Simulation summary

gaseous InMe(NH3), name: ammine(methyl)indium
functional: binary-encounter-Bethe (BEB) theory on G0W0 levels//ωB97X-D3(BJ)
remark: not checked against measurements
total electron-impact ionization cross section at 8 eV: 0.471 Å²
total electron-impact ionization cross section at 10 eV: 1.24 Å²
total electron-impact ionization cross section at 12 eV: 2.06 Å²
total electron-impact ionization cross section at 15 eV: 3.62 Å²
total electron-impact ionization cross section at 20 eV: 5.98 Å²
total electron-impact ionization cross section at 30 eV: 9.27 Å²

gaseous C5Me5, name: pentamethylcyclopentadienyl radical
functional: binary-encounter-Bethe (BEB) theory on Hartree-Fock orbitals with an ωB97M-V threshold
remark: not checked against measurements
total electron-impact ionization cross section at 8 eV: 0.224 Å²
total electron-impact ionization cross section at 10 eV: 0.952 Å²

gaseous HfCp2(OH), name: bis(cyclopentadienyl)(hydroxo)hafnium
functional: binary-encounter-Bethe (BEB) theory on G0W0 levels//ωB97X-D3(BJ)
remark: not checked against measurements
total electron-impact ionization cross section at 8 eV: 0.794 Å²
total electron-impact ionization cross section at 10 eV: 2.02 Å²
total electron-impact ionization cross section at 12 eV: 3.94 Å²
total electron-impact ionization cross section at 15 eV: 7.61 Å²
total electron-impact ionization cross section at 20 eV: 14.2 Å²
total electron-impact ionization cross section at 30 eV: 23.6 Å²

gaseous FeCp(CO)2, name: dicarbonyl(cyclopentadienyl)iron
functional: binary-encounter-Bethe (BEB) theory on G0W0 levels//ωB97X-D3(BJ)
remark: not checked against measurements
total electron-impact ionization cross section at 8 eV: 0.0659 Å²
total electron-impact ionization cross section at 10 eV: 0.619 Å²
total electron-impact ionization cross section at 12 eV: 1.50 Å²
total electron-impact ionization cross section at 15 eV: 3.06 Å²
total electron-impact ionization cross section at 20 eV: 7.08 Å²
total electron-impact ionization cross section at 30 eV: 13.6 Å²

gaseous Mo(MeCp)2, name: bis(methylcyclopentadienyl)molybdenum
functional: binary-encounter-Bethe (BEB) theory on G0W0 levels//ωB97X-D3(BJ)
remark: not checked against measurements
total electron-impact ionization cross section at 8 eV: 1.06 Å²
total electron-impact ionization cross section at 10 eV: 3.08 Å²
total electron-impact ionization cross section at 12 eV: 5.41 Å²
total electron-impact ionization cross section at 15 eV: 9.88 Å²
total electron-impact ionization cross section at 20 eV: 18.0 Å²
total electron-impact ionization cross section at 30 eV: 29.0 Å²